{"compound": "hexagonal AuCu2", "space_group": "P6_3/mmc, no. 194", "system": "neutral interstitial C, 36-atom cell, Cu-rich", "method": "HSE06", "remark": "doubtful: it includes the strain energy of another functional's geometry", "formation enthalpy [eV]": 3.84}
{"compound": "Sc2CoAs", "space_group": "Amm2", "system": "Zn substituting for As, 1 in 6", "method": "r²SCAN+rVV10", "electronic DOS in a window of about ±0.4 eV centered on the Fermi energy [states/eV per atom]": 0.610}
{"compound": "Be2Zn3Se5", "space_group": "R3m", "system": "(11-20) surface, 7.7 Å film", "method": "HSE06", "avg. NN distance r_NN [Å]": 2.297, "separation of the film's two opposite outermost atomic planes [Å]": 6.509, "shortest interatomic contact [Å]": 2.148}
{"compound": "In4PAsSb2", "space_group": "Amm2", "method": "PBEsol", "transverse acoustic velocity v_T in polycrystalline form [km/s]": 2.044, "Debye temperature (elastic) [K]": 217.4}
{"compound": "(001) cubic NaRhF6 surface", "space_group": "Fm-3m, no. 225", "system": "4.2 Å film", "method": "r²SCAN+rVV10", "IP [eV]": 7.85}
{"compound": "tetragonal Fe3Ni4Ga", "space_group": "I4/mmm, no. 139", "system": "neutral antisite Ga on the Fe sublattice (next to 4 Ga and 8 Ni), 32-atom cell, from the pure elements", "method": "r2SCAN", "formation enthalpy [eV]": -0.12}
{"compound": "orthorhombic MoPt2Si3", "space_group": "Pmc2_1, no. 26", "system": "W substituting for Mo, 1 in 4", "method": "PBEsol", "substitution energy E_sub [eV]": 0.53}
{"compound": "(100) tetragonal Pt2CuAl surface", "space_group": "I4/mmm, no. 139", "system": "4.0 Å film", "method": "SOGGA", "calculated band gap [eV]": 0.00}
{"compound": "CdZnS2", "space_group": "Pmm2", "system": "neutral Cd vacancy (site 1 of 2), 24-atom cell, from the pure elements", "method": "PBEsol", "remark": "doubtful", "formation enthalpy [eV]": 3.74}
{"compound": "(110) half-Heusler TiIrAs surface", "space_group": "F-43m, no. 216", "system": "4.2 Å film", "method": "PBEsol", "conduction band minimum below the vacuum level [eV]": 4.03}
{"compound": "trigonal In2Al9GeAs2Sb10", "space_group": "P3m1, no. 156", "system": "middle pair", "method": "PBEsol", "remark": "doubtful: the cell, or its vacuum, may be too small for this result", "pairwise interaction energy ΔE_int (positive = repulsive) [eV]": 0.072}
{"compound": "MoPt2", "space_group": "Cmcm", "system": "W substituting for Mo, 1 in 12", "method": "PBEsol", "substitution energy E_sub [eV]": 0.03}
{"compound": "(110) tetragonal Hf2FeIn surface", "space_group": "P4/mmm, no. 123", "system": "8.6 Å film", "method": "r2SCAN", "workfunction [eV]": 4.27}
{"compound": "(001) orthorhombic Au2Al surface", "space_group": "Pnma, no. 62", "system": "17.7 Å film", "method": "HSEsol", "remark": "doubtful: it includes the strain energy of another functional's geometry", "surface energy [J m-2]": 1.51}
{"compound": "trigonal ScTa5Nb10C8", "space_group": "P3m1, no. 156", "system": "middle pair", "method": "PBEsol", "remark": "doubtful", "pairwise interaction energy ΔE_int (positive = repulsive) [eV]": 0.013}
{"compound": "(110) monoclinic Pd7In3 surface", "space_group": "C2/m, no. 12", "system": "7.8 Å film", "method": "r²SCAN+SOC", "remark": "doubtful: it includes the strain energy of another functional's geometry", "surface energy [J m-2]": 1.48}
{"compound": "hexagonal Co3Si", "space_group": "P6_3/mmc, no. 194", "system": "Ru substituting for Co, 1 in 18", "method": "HSE06", "electronic DOS in a window of about ±0.4 eV centered on the Fermi energy [states/eV per atom]": 0.473}
{"compound": "(001) Al surface", "system": "8.0 Å film", "method": "rSCAN", "remark": "doubtful: the k-mesh, or the interpolation on it, may be too coarse", "electronic DOS in a window of about ±0.2 eV centered on the Fermi energy [states/eV per atom]": 0.374}
{"compound": "Ba2InPbP", "system": "(010) surface slab, about 10 Å thick (on the ordered crystal's own axes)", "method": "PBEsol", "IP [eV]": 3.27}
{"compound": "(010) monoclinic CuSn2As3 surface", "space_group": "Cc, no. 9", "system": "6.2 Å film", "method": "r2SCAN", "surface energy [J m-2]": 0.65}
{"compound": "KH3O2", "space_group": "P21/c", "system": "neutral H vacancy (site 1 of 3), 24-atom cell", "method": "TM", "total spin moment per cell [μ_B]": 1, "highest spin moment of any atom [μ_B]": 0.471}
{"compound": "L12 PtNi3", "space_group": "Pm-3m, no. 221", "system": "Na substituting for Ni, 1 in 24", "method": "PBEsol", "substitution energy E_sub [eV]": 1.69}
{"compound": "BaRh6Si4", "space_group": "P-6m2", "method": "TM", "electronic DOS in a window of about ±0.4 eV centered on the Fermi energy [states/eV per atom]": 0.365}
{"compound": "triclinic TeS", "space_group": "P1, no. 1", "method": "GW (G0W0 from r²SCAN)", "calculated largest gap near E_F [eV]": 1.105, "calculated highest occupied to lowest unoccupied eigenvalue gap [eV]": 1.105}